DFT results

r²SCAN+rVV10 predicts that the etch step (*Ge)2(*GeH)GeF + HF(g) → (*Ge)(*GeH)GeF2 + *GeH (HF breaking the Ge-Ge back bond) on H-terminated Ge(100)-(2×1) (one H per dimer atom) (cell area 1.28 nm²) has a new Ge-F bond length in the product of 1.75 angstrom and a new Ge-H bond length in the product of 1.54 angstrom.